monoclinic Li4Cd (C2/m) was studied in r²SCAN, where its reflectance at 450 nm equals 49 %, its reflectance at 550 nm equals 87 %, its reflectance at 633 nm equals 89 % and its reflectance at 650 nm equals 89 %.

tetragonal La2SnBi4 (I4/mmm) was studied in r2SCAN+rVV10, where its reflectance at 450 nm equals 56 %, its reflectance at 550 nm equals 55 %, its reflectance at 633 nm equals 56 % and its reflectance at 650 nm equals 56 %.